Computed values

SbFeO₃ in R3c, spins alternating (0001) planes by LAK => largest on-site spin moment 3.985 μB